Simulation summary

Q: What does r²SCAN give for NaMn2CuAs2 in I41md?
A: The heat of formation is -0.46 eV atom⁻¹.

Task: estimate the r²SCAN result for HLaPRh in No. 109.
Answer: cell volume per atom 15.8 Å³ per atom